Computed values

bare Ru(0001), ordered monolayer of the phosphonic acid C18H39O3P (R-PO(OH)2 → RPO3* + H2, R = octadecyl), 3.17 molecules per nm², 1 per cell
functional: rev-vdW-DF2
count of tail torsion angles in the gauche state: 0 per cell
average number of bonds anchoring the adsorbate to the surface: 3 per molecule
average O–Ru bond length (molecule–surface): 2.06 Å

unmodified copper (100), ordered monolayer of the carboxylic acid C13H23F3O2 (R-COOH → RCOO* + ½ H2, R = 12,12,12-trifluorododecyl), coverage 3.94 molecules nm⁻², 1 per surface cell
functional: rev-vdW-DF2
count of tail torsion angles in the gauche state: 0 per cell
average number of bonds anchoring the adsorbate to the surface: 3 per molecule
average O–Cu bond length (molecule–surface): 2.07 Å

tetragonal W₂N of β-Mo₂N type, bare (001) surface, ordered monolayer of the amine C8H19N (R-NH2 → RNH2*, R = octyl), coverage 5.46 molecules nm⁻², 1 per surface cell
functional: rev-vdW-DF2
count of tail torsion angles in the gauche state: 0 per cell
average number of bonds anchoring the adsorbate to the surface: 1 per molecule
adsorbate–surface N–W bond length: 2.26 Å

unmodified gold (111), ordered monolayer of the alkyne C6H10 (R-C≡CH → RCC* + ½ H2, R = butyl), coverage 4.58 molecules nm⁻², 1 per surface cell
functional: rev-vdW-DF2
remark: without the herringbone reconstruction
count of tail torsion angles in the gauche state: 0 per cell
average number of bonds anchoring the adsorbate to the surface: 3 per molecule
average C–Au bond length (molecule–surface): 2.29 Å

clean hexagonal La₂O₃(0001), ordered monolayer of the amine C12H27N (R-NH2 → RNH2*, R = dodecyl), coverage 2.99 molecules nm⁻², 2 per surface cell
functional: rev-vdW-DF2
count of tail torsion angles in the gauche state: 0 per cell
average number of bonds anchoring the adsorbate to the surface: 1 per molecule
average N–La bond length (molecule–surface): 2.73 Å

adsorbate-free rutile-type SnO₂(110), ordered monolayer of the sulfonic acid C10H5F17O3S (R-SO3H → RSO3* + H*, R = 1H,1H,2H,2H-perfluorodecyl, H* on a surface anion), coverage 3.11 molecules nm⁻², 2 per surface cell
functional: rev-vdW-DF2
remark: sensitive to the slab's thickness
count of tail torsion angles in the gauche state: 0 per cell
average number of bonds anchoring the adsorbate to the surface: 1.5 per molecule
average O–Sn bond length (molecule–surface): 2.14 Å

clean Ta-terminated θ-TaN(0001), ordered monolayer of the thiol C8H18S (R-SH → RS* + ½ H2, R = octyl), coverage 4.48 molecules nm⁻², 1 per surface cell
functional: rev-vdW-DF2
count of tail torsion angles in the gauche state: 0 per cell
average number of bonds anchoring the adsorbate to the surface: 3 per molecule
average S–Ta bond length (molecule–surface): 2.55 Å

bare ZnO(10-10) in the wurtzite structure, ordered monolayer of the alcohol C12H26O (R-OH → RO* + H*, R = dodecyl, H* on a surface anion), coverage 2.98 molecules nm⁻², 1 per surface cell
functional: rev-vdW-DF2
count of tail torsion angles in the gauche state: 0 per cell
average number of bonds anchoring the adsorbate to the surface: 1 per molecule
adsorbate–surface O–Zn bond length: 1.94 Å

pristine AlN(10-10), ordered monolayer of the thiol C11H25NS (R-SH → RS* + H*, R = 11-aminoundecyl, H* on a surface anion), coverage 4.32 molecules nm⁻², 2 per surface cell
functional: rev-vdW-DF2
count of tail torsion angles in the gauche state: 0 per cell
average number of bonds anchoring the adsorbate to the surface: 1.5 per molecule
average S–Al bond length (molecule–surface): 2.39 Å

unmodified iridium (111), ordered monolayer of the phosphonic acid C18H39O3P (R-PO(OH)2 → RPO3* + H2, R = octadecyl), coverage 4.49 molecules nm⁻², 2 per surface cell
functional: rev-vdW-DF2
count of tail torsion angles in the gauche state: 0 per cell
average number of bonds anchoring the adsorbate to the surface: 3 per molecule
average O–Ir bond length (molecule–surface): 2.06 Å

bare tetragonal SrTiO3(001), SrO-ended, ordered monolayer of the alcohol C10H5F17O (R-OH → RO* + H*, R = 1H,1H,2H,2H-perfluorodecyl, H* on a surface anion), 3.3 molecules per nm², 1 per cell
functional: rev-vdW-DF2
count of tail torsion angles in the gauche state: 0 per cell
average number of bonds anchoring the adsorbate to the surface: 2 per molecule
average O–Sr bond length (molecule–surface): 2.52 Å

unmodified niobium (110), ordered monolayer of the carboxylic acid C13H26O2 (R-COOH → RCOO* + ½ H2, R = dodecyl), coverage 5.21 molecules nm⁻², 2 per surface cell
functional: rev-vdW-DF2
remark: a carboxylate has bent over, and binds through its carbon too
count of tail torsion angles in the gauche state: 0 per cell
average number of bonds anchoring the adsorbate to the surface: 8 per molecule
average O–Nb bond length (molecule–surface): 2.21 Å
average C–Nb bond length (molecule–surface): 2.50 Å

pristine RuAl(110), ordered monolayer of the thiol C11H25NS (R-SH → RS* + ½ H2, R = 11-aminoundecyl), coverage 3.99 molecules nm⁻², 1 per surface cell
functional: rev-vdW-DF2
remark: r2SCAN+rVV10's magnetism here may be an artefact
count of tail torsion angles in the gauche state: 0 per cell
average number of bonds anchoring the adsorbate to the surface: 2 per molecule
average S–Ru bond length (molecule–surface): 2.33 Å

pristine TiC(100), ordered monolayer of the carboxylic acid C5H10O2 (R-COOH → RCOO* + ½ H2, R = butyl), coverage 3.57 molecules nm⁻², 1 per surface cell
functional: rev-vdW-DF2
count of tail torsion angles in the gauche state: 0 per cell
average number of bonds anchoring the adsorbate to the surface: 2 per molecule
average O–Ti bond length (molecule–surface): 2.06 Å

α-quartz SiO2(10-10) with 7.6 vicinal silanols per nm², ordered monolayer of the silanetriol C10H7F17O3Si (O-H* + R-Si(OH)3 → O-Si(OH)2R* + H2O, R = 1H,1H,2H,2H-perfluorodecyl), 2.55 molecules per nm², 2 per cell
functional: rev-vdW-DF2
remark: the silanes aren't cross-linked
count of tail torsion angles in the gauche state: 0 per cell
average number of bonds anchoring the adsorbate to the surface: 1 per molecule
average Si–O bond length (molecule–surface): 1.68 Å

unmodified rhodium (111), ordered monolayer of the phosphonic acid C11H25O4P (R-PO(OH)2 → RPO3H* + ½ H2, R = 11-hydroxyundecyl), coverage 4.02 molecules nm⁻², 1 per surface cell
functional: rev-vdW-DF2
count of tail torsion angles in the gauche state: 0 per cell
average number of bonds anchoring the adsorbate to the surface: 2 per molecule
average O–Rh bond length (molecule–surface): 2.13 Å

bare (001)-oriented monoclinic ZrO₂ surface, ordered monolayer of the sulfonic acid C10H5F17O3S (R-SO3H → RSO3* + H*, R = 1H,1H,2H,2H-perfluorodecyl, H* on a surface anion), coverage 2.48 molecules nm⁻², 2 per surface cell
functional: rev-vdW-DF2
remark: includes a rearrangement of the surface
count of tail torsion angles in the gauche state: 0 per cell
average number of bonds anchoring the adsorbate to the surface: 2 per molecule
average O–Zr bond length (molecule–surface): 2.25 Å

Si(111), with one OH on each top Si atom, ordered monolayer of the aminosilane C8H21NSi (O-H* + R-SiMe2(NMe2) → O-SiMe2R* + HNMe2, R = butyl), coverage 2.23 molecules nm⁻², 2 per surface cell
functional: rev-vdW-DF2
count of tail torsion angles in the gauche state: 0 per cell
average number of bonds anchoring the adsorbate to the surface: 1 per molecule
average Si–O bond length (molecule–surface): 1.67 Å

pristine MgO(100), ordered monolayer of the carboxylic acid C5H10O2 (R-COOH → RCOO* + H*, R = butyl, H* on a surface anion), coverage 3.25 molecules nm⁻², 2 per surface cell
functional: rev-vdW-DF2
count of tail torsion angles in the gauche state: 0 per cell
average number of bonds anchoring the adsorbate to the surface: 2 per molecule
average O–Mg bond length (molecule–surface): 2.11 Å